When one sulfur atom replacing titanium at a lattice site 4.2 Å below the terminating aluminum layer of the gamma-phase TiAl (110) surface (indices of the four-atom cell) is calculated with rev-vdW-DF2, the height of S above the clean surface's top atoms is -4.21 Å, the displacement of S from the lattice site is 0.06 Å, the distance from S to the nearest Ti is 2.43 Å, the distance from S to the nearest Al is 2.89 Å, the Bader charge of S is -1.37 e and the largest displacement of a host atom is 0.44 Å.